First-principles data

| formula | symmetry | system | theory | principal component of the electric field gradient at the manganese nucleus [10²¹ V/m²] | asymmetry parameter of the electric field gradient at the manganese site | C_Q(⁵⁵Mn) [MHz] | highest NQR transition frequency ν_NQR of ⁵⁵Mn [MHz] |
|---|---|---|---|---|---|---|---|
| Lu2VMnC3 | Cm | element: Mn | r2SCAN | -6.63 | 0.05 | 52.93 | 15.87 |